DFT results

Bi_Te in ordered Cd0.5Zn0.5Se0.75Te0.25 (space group C2) (1 of 4 replaced) was studied in DFT-HSE06 (remark: doubtful), where its computed maximum bandgap in the neighbourhood of the Fermi energy equals 0.614 eV and its net μ_spin per cell equals 1 Bohr magnetons.

Within DFT-HSE06, the Sc3La2 (11-20) surface (space group R-3m) (3.4 Å thick) is found to have an electron work function of 2.71 eV.